Calculated properties

r²SCAN gives La_Y in CaYPd4Al2 intermetallic in #187 (1 in 4) a substitutional energy of 0.38 eV.
HSE predicts that Ti_Lu in pyrochlore Lu2Sn2O7 (1 in 8) (remark: doubtful: it includes the strain energy of another functional's geometry) has a substitutional energy of 2.73 eV.
HSE predicts that Ga substituting for Al in NiAs-type AlAs in P63/mmc (1 in 24) has a substitutional energy of 0.79 eV.
r2SCAN+rVV10+SOC predicts that Sb substituting for Pt in PtN2 in Pa-3 (1 in 16) has a substitutional energy of 2.53 eV.
PET-OMat-S (machine-learned potential) predicts that Sn substituting for In (next to 2 As and 2 P) in In3Ga3PAs5 in Pm (1 in 6) has a substitutional energy of 0.62 eV.
GGA-PBEsol predicts that Zn_Si in yttrium copper silicide (YCuSi) in #194 (1 in 8) has a substitutional energy of 1.43 eV.
GGA-PBEsol gives S_O in strontium copper oxide (SrCu2O2) in #141 (1 in 20) a substitutional energy of 1.68 eV.
vdW-DF2 gives Ba_Rb in RbBS3 in #14 (1 in 8) (remark: doubtful: it includes the strain energy of another functional's geometry) a substitutional energy of -0.81 eV.